Pb2CdS3 (Immm), (100) surface, 4.0 Å film by WC → conduction band minimum below the vacuum level 2.96 eV
orthorhombic ordered GaP0.4As0.2Sb0.4 (010) surface (Imm2), film 8.1 angstroms in thickness by r²SCAN+rVV10 → conduction band minimum below the vacuum level 4.06 eV